Calculated properties

| formula | symmetry | system | method | remark | result |
|---|---|---|---|---|---|
| intermetallic VWNi8 | Pmmm, orthorhombic | superlattice, 1/1 stacking | r2SCAN meta-GGA | - | average distance from W to its 12 nearest neighbors 2.551 Å |
| intermetallic Pt4CuAuIn2 | P4/mmm, tetragonal | superlattice, 1/1 stacking | DFT (PBEsol) | - | calculated band gap 0.0 eV |
| intermetallic Sc4Co3Ga | P4/mmm, tetragonal | - | SOGGA11 | - | mean density of states in a window of roughly ±0.4 eV centred on E_F 0.607 states/eV per atom; spin polarization ratio near the Fermi energy 9.32 %; largest local magnetic moment (spin contribution) 0.558 μB |
| ordered K0.5Na0.5CuTe0.5Se0.5 | P-3m1, trigonal | superlattice, 2/2 stacking | HSE06 hybrid DFT | - | V/N 24 Å³ per atom |
| ordered Hf0.5Zr0.5CuGa | P-6m2, hexagonal | superlattice, 2/2 stacking | r2SCAN meta-GGA | - | formation enthalpy -0.5 eV per atom |
| HfSSe | - | sheet, two layers, parallel, Se over S | rev-vdW-DF2 | doubtful | ionization potential (IP) 5.9 eV |
| fluorite-type PtIn2 | - | - | MS-B86bl | - | formation enthalpy -0.5 eV per atom |
| Sb2S2Te | - | atomically thin sheet, bilayer, 0° twist, S atop Sb | PET-OMAD-S+D3(BJ) (machine-learned potential) | - | interlayer binding energy E_b of the two sheets 0.572 J/m2 |